We ran MACE-MPA-0+D3(BJ) (machine-learned potential) on ordered Ti₀.₂₅Zr₀.₇₅S₁.₅Se₀.₅ (R3̄m) and found that its volume is 22.4 Å3/atom.
We ran GFN1-xTB (tight binding) on In₂Al₂BP₅ (Cm) and found that its softest optical mode frequency at q = 0 (negative if unstable) is 32.55 cm⁻¹.
We ran WC on In₄SnC₂Se (P6̄m2) and found that its mean density of states in a window of roughly ±0.2 eV centred on E_F is 0.282 states/eV per atom.
When VTiTaB3 (Imm2) is calculated with PET-OMat-S (machine-learned potential), the volume is 11.2 Å3/atom.
When Cd4GeSiO8 (P2/m) (+0.8% biaxial strain in the (010) plane) is calculated with DFT-LDA, the calculated minimum vertical band gap is 0.727 eV.
When PdRu6 (R-3m) is calculated with PET-OMAD-S (machine-learned potential), the bulk modulus is 297 GPa.
When Sc₆SeTe₈ (P3m1) is calculated with r2SCAN+rVV10, the hole eff. mass (directional harmonic avg.) is 0.279 m_e.
When CaC₂ (calcium carbide) (I4/mmm) ((001)-plane biaxial strain: +4.5%, cell clamped out of plane) is calculated with DFT (PBEsol), the mean NN distance is 1.689 Å, the smallest first-neighbour distance of carbon is 1.263 Å and the maximum first-shell bond length around carbon is 1.263 Å.
We ran HSE12s on SmSnO (P4/nmm) and found that its volume is 21.4 Å3/atom.
When Sc₂GeN (P6₃/mmc) is calculated with vdW-DF2 (remark: doubtful: it includes the strain energy of another functional's geometry), the enthalpy of formation is -1.40 eV atom⁻¹.
We ran vdW-DF on Au₃NbSe₃Te (R3m) and found that its hole eff. mass (directional harmonic avg.) is 0.630 m_e.
We ran HSE06 hybrid DFT on Sc₅Sn₄ (C2/m) and found that its mean density of states in a window of roughly ±0.2 eV centred on E_F is 0.487 states/eV per atom.
We ran HSE06+D3(BJ) on C₆H₁₄O₅ (C2) (at 3 gigapascals) and found that its calculated electronic band gap is 7.62 eV.
When VRuIrSi₃ (Pmm2) is calculated with DFT (PBEsol), the volume is 15.1 Å3/atom.
When Mn2CoGe (P4/mmm) (-1.5% biaxial strain in the (001) plane) is calculated with HSE12 (remark: doubtful: it relaxed to a cell whose proportions differ from the given one's by over 8%), the calculated electronic band gap is 0.00 eV.
We ran HSE06+D3 on SiCl₃ (R3̄) and found that its calculated electronic band gap is 6.40 eV.
We ran PET-OMat-S (machine-learned potential) on LaCuAg₃Si₂ (Amm2) ((001) in-plane biaxial strain of +3%) and found that its total energy per atom referenced to zero strain is 9.166 meV atom⁻¹ and its average of the two in-plane principal stresses (tension taken as positive) is 2.465 GPa.
We ran mBJ on ordered In₀.₅Ga₀.₅Te₀.₅S₀.₅ (Cm) (ordered, space group Cm, 50% unlike pairs) and found that its calculated electronic band gap is 1.05 eV.
When ordered Cd₀.₂₅Mg₀.₇₅S (Pmm2) is calculated with r2SCAN meta-GGA, the enthalpy of formation is -1.44 eV atom⁻¹.
We ran HSE06 hybrid DFT on Ag₂Co₈Ni (C2/m) (constrained to the Rh₂Co₈Ni lattice) and found that its mean density of states in a window of roughly ±0.4 eV centred on E_F is 0.326 states/eV per atom, its degree of spin polarisation around E_F is -38.36 % and its maximum site-projected spin moment is 2.129 μB.
When CH₃SiNO (Pnma) (at 6 gigapascals) is calculated with GW (G0W0 from HSE06), the calculated electronic band gap is 8.69 eV.
We ran PET-OMAD-S (machine-learned potential) on YIrGe2 (Cmcm) (at 6 GPa) and found that its volume is 18.1 Å3/atom.
We ran DFT (PBEsol) on NbW₄CrN₆ (P6̄m2) (FM state) and found that its transverse wave speed c_T in a polycrystalline solid is 3.674 km s⁻¹ and its Debye temperature derived from elastic moduli is 569.0 K.
When PbSnZnTe₃ (I4mm) is calculated with HSEsol+SOC, the volume is 29.4 Å3/atom.